An O atom (bonded to 2 In and 1 Ga; 2.87 Å from the defect) at an O vacancy holding two H (charge 0; as two H on metals; the missing O was bonded to 2 In and 2 Zn; nearest metals Zn at 2.1 Å, In at 2.2 Å, Zn at 2.6 Å, In at 3.2 Å and Ga at 3.4 Å) in amorphous InGaZnO₄ with a low mass density of 5.24 g cm⁻³ was studied in HSE06 on r2SCAN geometries (remark: such values missed their lab check; a learned potential made the glass; includes a lasting rearrangement of the glass), where its ¹⁷O NMR quadrupolar coupling parameter C_Q equals 5.97 MHz.